First-principles data

Cu substituting for Sc at the Σ11 (113)[1-10] symmetric tilt grain boundary in L12 Al3Sc, 1.81 solute atoms per nm² | r²SCAN | d_min(Cu-Al): 2.50 Å | d_min(Cu-Sc): 2.87 Å | Bader charge on the copper solute: -1.13 e | normal expansion relative to the clean grain boundary: -0.16 Å
Cu substituting for Al at the Σ3 (112)[11̄0] symmetric tilt grain boundary in CsCl-type RuAl, 1.15 solute atoms per nm² | r²SCAN (remark: a lower, rearranged form isn't counted) | d_min(Cu-Al): 2.53 Å | d_min(Cu-Ru): 2.56 Å | Bader charge on the copper solute: -0.11 e | normal expansion relative to the clean grain boundary: -0.02 Å